First-principles data

ωB97M-V/SMD//B3LYP-D4 gives the third transition state in the aqueous cleavage of the Si-N bond of Si(NH2)2(OH)-NHSiH3 (a cluster model of silicon nitride) by water (helped by H3PO4) (3 further explicit waters, etchant at 1 mol/L, associative path; at this point: Si-O forms) a Si-N Wiberg bond order (bond to the leaving group) of 0.76, an intrinsic atomic orbital charge on the central Si of 1.80 e, an intrinsic atomic orbital charge on the leaving N of -1.20 e and a Si-O Wiberg bond order (forming bond) of 0.07.